DFT results

Formula, Symmetry, System, Method, Mean electron effective mass [electron masses]
monoclinic hafnium germanate, "P21/c, monoclinic", -, LDA, 0.43
monoclinic LiAgCO3, "P21, monoclinic", -, PBE, 0.91
monoclinic ordered W0.5Mo0.5SSe, "Cm, monoclinic", "sheet, 1 layer thick", LDA, 0.40
lead selenide, -, sheet, r2SCAN, 0.14